Simulation summary

| Compound | Space group | Theory | Result |
|---|---|---|---|
| Cs3Rb2OsO6 | C2/m | DFT-r2SCAN | principal component of the electric field gradient at the rubidium site 10.3 ×10²¹ V/m²; Rb quadrupolar asymmetry parameter ηQ 0.10; magnitude of e²qQ/h at the Rb site 33.2 MHz; highest NQR transition frequency for Rb 16.6 MHz |
| Mg2Pt4Si3 (magnesium platinum silicide) | No. 64 | DFT-r2SCAN | imaginary dielectric function ε2 (interband only) at 3 eV 12; imaginary dielectric function ε2 (interband only) at 5 eV 6.5 |
| Tl3Sc(BO3)2 | No. 164 | DFT-r2SCAN | E_above_hull 17 meV atom⁻¹; atomization energy per atom 5.50 eV atom⁻¹; theoretical density 7.22 g cm⁻³; formation energy E_f calculated with spin–orbit coupling (SOC) -2.155 eV atom⁻¹ |
| SrMgI4 (strontium magnesium iodide) | No. 10 | r²SCAN+rVV10 | calculated lowest direct bandgap 3.57 eV; calculated SOC-corrected band gap 3.29 eV |
| FePt | C2/m | DFT-r2SCAN | C_abs/V of a small sphere in water (400–700 nm) 13 μm²/μm³; C_abs/V of a small sphere in water (700–1350 nm) 4.5 μm²/μm³ |
| Tb2MgGe2 | P4/mbm | DFT-r2SCAN | Re(ε) at 633 nm 12; optical dielectric constant (imaginary part, 633 nm) 18 |
| MnCu3Zn4 intermetallic | No. 51 | DFT-r2SCAN | formation energy per atom -0.09 eV atom⁻¹ |
| K3Sm2SbTe6 | C2/m | r²SCAN+rVV10 | principal component of the electric field gradient at the antimony site -3.26 ×10²¹ V/m²; Sb quadrupolar asymmetry parameter ηQ 0.01; magnitude of e²qQ/h at the Sb site 42.8 MHz; highest NQR transition frequency for Sb 12.8 MHz |